{"compound": "CaP3NOF18", "space_group": "P1", "method": "r2SCAN+rVV10", "volume [Å³ per atom]": 13.8}
{"compound": "MgNi4H5", "space_group": "I4/m", "method": "r²SCAN", "volume [Å³ per atom]": 6.8}